formula  symmetry  theory  remark  magnetization M [μ_B/atom]
Ca2TbRuO6  P21/c  DFT-r2SCAN  4f moments left out  0.0